Crystal	Case	Method	Remark	Integrated IR absorption intensity per cell, summed over both in-plane polarisations [km/mol]
a-SiO2 (4.1 OH/nm²)	band of the antisymmetric C-H stretch of CH3 bonded to N (the 3rd highest in wavenumber of 3 such; one mode per cell) at the reacting site before the step O-H* + (O)2Hf(NEtMe)2* → (O)3Hf(NEtMe)* + HNEtMe (earlier: Hf(NEtMe)4 binds at O-H and loses NEtMe as HNEtMe, then the grafted group loses NEtMe as HNEtMe to another O-H), A_cell = 1.5 nm²	PBEsol	not checked against measurements; one small patch, and a learned potential made the glass; rough, from few k-points	31